{"compound": "MoSTe", "system": "sheet", "method": "HSE06", "remark": "doubtful", "ionization potential [eV]": 4.8}
{"compound": "SiPH6F", "system": "sheet", "method": "PBEsol", "remark": "doubtful", "ionization potential [eV]": 7.2}
{"compound": "AsSbSe3", "system": "freestanding sheet", "method": "MS2", "remark": "doubtful", "ionization potential [eV]": 5.3}
{"compound": "Pt2TiS2Se4", "system": "freestanding sheet, uniaxially strained by -1% along a shortest lattice vector", "method": "LDA", "remark": "doubtful", "ionization potential [eV]": 5.7}
{"compound": "ZrPtS2Se2", "system": "sheet, +0.75% biaxial strain in its plane", "method": "PBEsol", "remark": "doubtful", "ionization potential [eV]": 5.4}
{"compound": "SnBrI", "system": "sheet, on the lattice of PbBrI", "method": "PBEsol", "remark": "doubtful", "ionization potential [eV]": 6.1}
{"compound": "ZrS2", "system": "freestanding sheet, uniaxially strained by -1.5% along a shortest lattice vector", "method": "SCAN", "ionization potential [eV]": 6.7}
{"compound": "MoS2", "system": "freestanding sheet", "method": "PBE", "ionization potential [eV]": 5.9}
{"compound": "GeBiSbTe4", "system": "freestanding sheet, biaxially strained in plane by +2%", "method": "PBE", "remark": "doubtful", "ionization potential [eV]": 4.8}
{"compound": "ZnSnPCl", "system": "freestanding sheet", "method": "PBE", "remark": "doubtful", "ionization potential [eV]": 4.8}
{"compound": "Ga4TeSeS2", "system": "freestanding sheet, biaxially strained in plane by +1%", "method": "PBE0@PBE", "remark": "doubtful", "ionization potential [eV]": 6.6}
{"compound": "TiHfO6", "system": "freestanding sheet", "method": "PBEsol", "remark": "doubtful", "ionization potential [eV]": 8.0}
{"compound": "InGaSSe", "system": "sheet, +4.8% uniaxial strain in its plane, at right angles to a shortest lattice vector", "method": "PBEsol+D3(BJ)", "remark": "doubtful", "ionization potential [eV]": 6.0}
{"compound": "GeSSe", "system": "sheet, +2.4% uniaxial strain in its plane, at right angles to a shortest lattice vector, other dimensions held", "method": "r2SCAN", "remark": "doubtful", "ionization potential [eV]": 6.0}
{"compound": "HfSSe", "system": "freestanding sheet, biaxially strained in plane by +2.4%", "method": "PBEsol", "ionization potential [eV]": 5.9}
{"compound": "BiPS3", "system": "sheet", "method": "HSE06@PBE", "ionization potential [eV]": 6.0}